r2SCAN+rVV10 gives BiRhSe (space group P213) a cell volume per atom of 21.0 Å3/atom.